DFT results

A (11-20)-oriented surface of BaCdOPo (space group P6_3mc) (8.9 Å thick film) was studied in r²SCAN, where its CBM depth below vacuum equals 2.61 eV.

Within r²SCAN, a Sn substitutional on Sb in GeNaSb (space group P6_3mc) (substitution level 1/8) is found to have an a of 4.076 angstrom, a c-axis lattice parameter of 11.52 angstrom, an average distance from the impurity site to the 3 nearest atoms of 2.699 angstrom and a relative variation of the volume per atom of -0.650 %.

Nb3V8Ru (space group R3m) was studied in r²SCAN, where its a equals 5.003 angstrom and its c-axis lattice parameter equals 24.34 angstrom.

A neutral Nb-on-Si antisite in Fe4Nb5Si4 (space group I4/m) (26-atom supercell, referenced to the pure elements) was studied in HSE06 (remark: doubtful: it includes the strain energy of another functional's geometry), where its defect formation enthalpy ΔHf equals 4.44 eV.